Formula & Space group & Method & Remark & Result \\
\hline
tetragonal F$_{4}$Mn & No. 113 & r2SCAN+U & - & maximum local magnetic moment 2.35 μ_B; saturation magnetic polarisation J$_{s}$ 0.00 T; energy gain of the FM state over the most stable alternative spin configuration -3.7 meV per magnetic atom \\
orthorhombic As$_{3}$Cr$_{5}$ & No. 62 & r2SCAN+rVV10 & the magnetic order is undecided & maximum local magnetic moment 3.37 μ_B; saturation magnetic polarisation J$_{s}$ 0.34 T; unsigned degree of spin polarisation at E$_{F}$ 35 %; energy gain of the FM state over the most stable alternative spin configuration -203 meV per magnetic atom \\